With DFT-r2SCAN, we obtain for monoclinic SrCu3S3O [Pm] a mean interatomic distance between sulfur and its 3 nearest neighbouring atoms of 2.257 angstrom.

With DFT-HSE06, we obtain for orthorhombic Al4CSO3 [Cmc2_1] a mean interatomic distance between sulfur and its 3 nearest neighbouring atoms of 2.328 angstrom.

Calculations on monoclinic As4SOSe4 [Cm] with r2SCAN+D3(BJ) yield a mean interatomic distance between sulfur and its 3 nearest neighbouring atoms of 2.452 angstrom and a mean interatomic distance between oxygen and its 3 nearest neighbouring atoms of 2.132 angstrom.

Calculations on monoclinic Rb3Cr3TeS5 [Cm] with DFT-HSE06 yield a mean interatomic distance between sulfur and its 3 nearest neighbouring atoms of 2.478 angstrom and a mean interatomic distance between tellurium and its 3 nearest neighbouring atoms of 2.715 angstrom.

With DFT-PBEsol, we obtain for triclinic WAlS3O [P-1] a mean interatomic distance between sulfur and its 3 nearest neighbouring atoms of 2.369 angstrom.

With DFT-HSE06, we obtain for orthorhombic Al4CS2O2 [Cmc2_1] a mean interatomic distance between sulfur and its 3 nearest neighbouring atoms of 2.243 angstrom.

Calculations on Sn4Se5S3 [Cm] with DFT-HSE06 yield a mean interatomic distance between sulfur and its 3 nearest neighbouring atoms of 2.587 angstrom and a mean interatomic distance between selenium and its 3 nearest neighbouring atoms of 2.698 angstrom.